Simulation summary

the aqueous oxidation of the Si-C bond of Si(OH)F2-CH3 (a cluster model of a low-k organosilicate) by H2SO5, 3 further explicit waters, etchant at 1 mol/L, its parts already together, multistep oxidation by LC-ωPBE-D3(BJ)/SMD//B3LYP-D4 (remark: this method missed its lab check; B3LYP-D4 and ωB97M-V disagree, so the saddle may be misplaced) => ΔG‡ at 25 °C (maximum rise in G from the reactants or any prior minimum) 171.2 kJ/mol, log10 of the reaction rate per bond in 1/s from the Eyring equation at 25 °C with the preassociated etchant complex at 1 M -17.2
regular-density glassy SiO2 (structure created by bond switching), reaction Si-O + HCl → Si-Cl + H-O of one molecule with one Si-O bond, lowest located in a site search for this bond type by rev-vdW-DF2 on r2SCAN+rVV10 geometries (remark: barely checked against measurements; the glass is a bond-switching model; probably about 0.2 eV too low, to judge by coupled cluster on molecules; the attacked bond doesn't fully break) => reaction barrier measured from the free molecule and the empty glass 0.54 eV
dissociation of adsorbed Cp2MoH2 into adsorbed CpMoH2 and Cp on the Mo(321) surface bearing 10.8 O per square nanometre, lateral cell area: 1.67 nm² by RPBE//rev-vdW-DF2 (remark: the saddle has no imaginary mode on a rigid slab) => saddle-point energy with respect to the gaseous reactant 0.39 eV, transition-state energy relative to that on the clean surface, both referenced to the gas phase 2.64 eV
the aqueous cleavage of the Cd-Se bond of Cd(OH)(H2O)2-SeH (a cluster model of CdSe) by H3PO4, 3 further explicit waters, etchant at 1 mol/L, direct path with no adduct by LC-ωPBE-D3(BJ)/SMD//B3LYP-D4 (remark: this method missed its lab check; the change with temperature is unreliable; the metal has fewer neighbors than in many solids, so may react far more easily than its film; the metal may hold too few waters; ωB97M-V's barriers on metals are below measured ones) => log10 of the Eyring rate constant per bond (s⁻¹) at 80 °C and 1 M etchant 6.0, log10 of the Eyring rate constant per bond (s⁻¹) at 160 °C and 1 M etchant 7.5